Calculated properties

| compound | case | functional | remark | result |
|---|---|---|---|---|
| oxygen vacancy in amorphous indium–tin–zinc oxide (In:Sn:Zn atomic ratio 1:1:1) | average over sites | HISS + transition-state theory with r²SCAN prefactors | a learned potential made the glass; not checked against measurements | log10 rate constant (s⁻¹) at 100 °C for the lowest-barrier vacancy migration step, q = +2 4.1; log10 rate constant (s⁻¹) at 250 °C for the lowest-barrier vacancy migration step, q = +2 6.6; log10 rate constant (s⁻¹) at 400 °C for the lowest-barrier vacancy migration step, q = +2 8.1 |
| chlorine substituting for oxygen in amorphous indium gallium zinc oxide (In:Ga:Zn = 5:1:6) | average over sites | HISS + transition-state theory with r²SCAN prefactors | a learned potential made the glass; not checked against measurements; a lower hop is often missed; one hop doesn't show how mobile it is | log10 of the lowest-barrier Cl jump rate, s⁻¹, charge state +1, T = 100 °C -8.0; log10 of the lowest-barrier Cl jump rate, s⁻¹, charge state +1, T = 250 °C -2.0; log10 of the lowest-barrier Cl jump rate, s⁻¹, charge state +1, T = 400 °C 1.4 |
| an O vacancy in amorphous In-Sn oxide (In:Sn = 5:1) | mean over sites | DD-PBE0 + transition-state theory with r²SCAN prefactors | a learned potential made the glass; not checked against measurements | log10 rate constant (s⁻¹) at 100 °C for the lowest-barrier vacancy migration step, q = +2 3.3; log10 rate constant (s⁻¹) at 250 °C for the lowest-barrier vacancy migration step, q = +2 6.0; log10 rate constant (s⁻¹) at 400 °C for the lowest-barrier vacancy migration step, q = +2 7.5 |